First-principles data

| compound | symmetry | theory | result |
|---|---|---|---|
| NbMn2Ga5 | I4/mmm | r²SCAN | shortest Mn–Ga distance 2.59 Å; shortest Nb–Ga distance 2.73 Å |
| CaCuIn | Pnma | r²SCAN | shortest Cu–In distance 2.72 Å; shortest Ca–Cu distance 3.09 Å |
| CsF₆MgMo | Imma | r2SCAN+U | shortest Mg–F distance 1.93 Å; shortest Mo–F distance 2.05 Å; shortest Cs–F distance 3.12 Å |
| La5Sb2Te2 | Cmce | r2SCAN+rVV10 | shortest La–Te distance 3.22 Å; shortest La–Sb distance 3.23 Å |
| FeCo | Amm2 | r²SCAN | shortest Fe–Co distance 2.42 Å |
| Au₅Cu₂ | C2/c | r²SCAN | shortest Cu–Au distance 2.68 Å; NN Au–Au separation 2.78 Å |
| La6MgZn3 | P21/m | r²SCAN | NN La–La separation 3.11 Å; shortest La–Zn distance 3.13 Å; shortest La–Mg distance 3.36 Å |
| GeO2 | C2 | r²SCAN | shortest Ge–O distance 1.73 Å |
| F₃O₃V₂ | P1 | r2SCAN+U | shortest V–O distance 1.60 Å; shortest V–F distance 1.88 Å |
| Pm6ReO12 | R-3 | r²SCAN | shortest Re–O distance 1.94 Å; shortest Pm–O distance 2.28 Å |
| ZnO | I4cm | r²SCAN | shortest Zn–O distance 1.90 Å |
| B₂RuV | Pmc2₁ | r²SCAN | NN B–B separation 1.76 Å; shortest V–B distance 2.24 Å; shortest Ru–B distance 2.26 Å |
| AgS₂Y | P-42₁m | r²SCAN | shortest Ag–S distance 2.60 Å; shortest Y–S distance 2.76 Å |
| Pa2InSb3 | P-4m2 | r2SCAN+rVV10 | shortest In–Sb distance 3.04 Å; shortest Pa–Sb distance 3.10 Å |
| Mg4Ag5Sn | P4/mmm | r²SCAN | shortest Mg–Ag distance 2.85 Å; shortest Ag–Sn distance 3.03 Å |
| O₆SeSrV | P-31c | r²SCAN | shortest Se–O distance 1.81 Å; shortest V–O distance 1.91 Å; shortest Sr–O distance 2.54 Å |
| CsRh(SO4)2 | P-3 | r²SCAN | shortest S–O distance 1.46 Å; shortest Rh–O distance 2.03 Å; shortest Cs–O distance 3.08 Å |
| K₂PbZn | Cmcm | r²SCAN | shortest Zn–Pb distance 2.66 Å; shortest K–Pb distance 3.72 Å |
| CaCl₅CoK | C2/c | r2SCAN+U+rVV10 | shortest Co–Cl distance 2.28 Å; shortest Ca–Cl distance 2.62 Å; shortest K–Cl distance 3.02 Å |
| SrTe₂ | Pnma | r2SCAN+rVV10 | NN Te–Te separation 2.99 Å; shortest Sr–Te distance 3.35 Å |
| Ca₃F₈Hg | Pm-3m | r²SCAN | shortest Ca–F distance 2.36 Å; shortest Hg–F distance 2.40 Å |
| P₂Ru₃Sc₃Si | P-62m | r²SCAN | shortest Ru–Si distance 2.43 Å; shortest Ru–P distance 2.53 Å; shortest Sc–P distance 2.68 Å |
| O₆PbSbTa | P-31c | r²SCAN | shortest Sb–O distance 1.99 Å; shortest Ta–O distance 2.00 Å; shortest Pb–O distance 2.58 Å |
| Ga₃Sc₃Zn₂ | Cmcm | r²SCAN | shortest Zn–Ga distance 2.45 Å; shortest Sc–Ga distance 2.85 Å |